First-principles data

Q: What does r²SCAN give for the Te vacancy complexed with a H interstitial defect in zinc telluride [No. 216] (charge +1, C2v symmetry)?
A: The ⟨d(H–Zn)⟩ (defect H, 2 neighbors, 64-site cell, 1 k-point) is 1.791 Å and the net integrated spin magnetization is 0 Bohr magnetons.